single-layer α-In2Se3-structured Ga2S2Se with atomic planes S/Ga/Se/Ga/S from the bottom up (coherent polarization switching at fixed lattice, from fourfold-coordinated metal at the bottom and sixfold at the top, s = path length over all atoms) was studied in r2SCAN+rVV10 (remark: not checked against measurements), where its electrostatic potential difference at s = 0.31 Å (top vacuum minus bottom vacuum) equals -1.42 V, its electrostatic potential difference at s = 0.54 Å (top vacuum minus bottom vacuum) equals -1.34 V, its electrostatic potential difference at s = 0.82 Å (top vacuum minus bottom vacuum) equals -1.18 V, its electrostatic potential difference at s = 1.1 Å (top vacuum minus bottom vacuum) equals -0.94 V, its electrostatic potential difference at s = 1.4 Å (top vacuum minus bottom vacuum) equals -0.65 V and its electrostatic potential difference at s = 1.61 Å (top vacuum minus bottom vacuum) equals -0.45 V.